Cs5F4Cl (C2/m)
functional: r2SCAN+SOC
mean electron effective mass: 0.43 electron masses

tetragonal VRu4Ge3 (100) surface (I4/mmm), 10.6 Å thick film
functional: PBEsol
work function: 4.7 eV

hexagonal La2Cu3Si (P63/mmc), neutral copper-site vacancy (V_Cu), 36-atom supercell, elemental reference states
functional: LDA
remark: doubtful: it includes the strain energy of another functional's geometry
formation energy: 0.8 eV

In8Te3Se4S (P3m1), neutral Se vacancy (site 4 of 4), 48-atom cell, from the pure elements
functional: r2SCAN+rVV10+SOC
remark: doubtful: it includes the strain energy of another functional's geometry
formation energy: 2.8 eV

orthorhombic RhPt2Zn (Cmmm)
functional: PBEsol
density of states within about 0.4 eV of the Fermi level: 0.747 states/eV per atom

tetragonal Zr2CrZn (110) surface (P4/mmm), 6.9 Å thick film
functional: PET-OMat-S (machine-learned potential)
surface energy: 1.6 J/m²

monoclinic MgCuInTe3 (Cm)
functional: PBEsol
shear modulus (Hill average): 16.58 GPa
Young's modulus (Hill average): 44.32 GPa
Poisson's ratio (Hill average): 0.337
longitudinal speed of sound in a polycrystal: 3.576 km/s
transverse speed of sound in a polycrystal: 1.773 km/s

rhombohedral Ba4Zn2In (R-3m)
functional: PET-OMAD-S (machine-learned potential)
lowest optical phonon at the zone centre (negative if imaginary): 44.78 cm⁻¹

Sc3BiSbTe (C2)
functional: MACE-MPA-0 (machine-learned potential)
transverse speed of sound in a polycrystal: 2.451 km/s
elastic Debye temperature: 272.5 K

hexagonal ordered Si0.5Sn0.5 (11-20) surface (P63mc), 8.4 Å thick hydrogen-passivated film
functional: r2SCAN
distance between the film's outermost nuclei other than H: 6.299 Å
shortest distance between two atoms other than H: 2.585 Å

Co2PtNi6 (C2/m)
functional: HSE06
density of states within about 0.4 eV of the Fermi level: 0.315 states/eV per atom
spin polarisation near the Fermi level: -33.20 %
largest spin moment on one atom: 2.143 μB

monoclinic PdAu2Zn6 (C2/m)
functional: r2SCAN
lattice constant a: 8.986 Å
lattice constant b: 3.759 Å
lattice constant c: 8.366 Å
density: 11.21 g/cm³
mean distance to the nearest neighbour: 2.660 Å
β of the conventional cell: 110.6 °

monoclinic CuAgC8N6 (Cm)
functional: rev-vdW-DF2
formation energy: 0.4 eV per atom

Ru2Co5, slab cut parallel to the (0001) plane, thickness ≈ 14 Å, indexed as {111} in the underlying cubic cell, Fe substituted for the outermost Ru
functional: PBEsol
density of states within about 0.2 eV of the Fermi level: 1.347 states/eV per atom
spin polarisation near the Fermi level: -72.69 %
largest spin moment on one atom: 2.616 μB

monoclinic LaYbH2O4 (Pm)
functional: HSE06
volume: 12 Å³ per atom

cubic TlAt (Fm-3m), neutral astatine-site vacancy (V_At), supercell of 32 atoms, under thallium-rich conditions
functional: PET-MAD-S 1.6 (machine-learned potential)
formation energy: -0.2 eV